Simulation summary

With r2SCAN on HSE06 geometries, we obtain for the C–C complex (C$_\text{O}$–C$_\text{O}$) in polar orthorhombic hafnia [No. 29] (charge +1, spin 1/2, on the O site with 4 Hf at a mean 2.18 Å and the O site with 4 Hf at a mean 2.18 Å, about C1 symmetry, nucleus: O with 3 Hf at 2.05 to 2.12 Å, 2.7 Å from the atom with the most spin) (remark: the electron may be partly the host's own) a ¹⁷O quadrupolar coupling constant C$_{Q}$ of 1.32 MHz and a spin-up minus spin-down electron count in the atom's Voronoi cell of 0.029 electrons. Calculations on the Y–Ge complex (Y$_\text{Zr}$–Ge$_\text{Zr}$) in monoclinic zirconium dioxide [No. 14] (charge 0, spin 1/2, about C1 symmetry, nucleus: O with 1 Ge at 1.87 Å, 1 Zr at 2.19 Å and 1 Y at 2.59 Å, 2.2 Å from the atom with the most spin) with r2SCAN on HSE06 geometries (remark: a lower, rearranged state exists) yield a ¹⁷O quadrupolar coupling constant C$_{Q}$ of 7.65 MHz and a spin-up minus spin-down electron count in the atom's Voronoi cell of 0.427 electrons.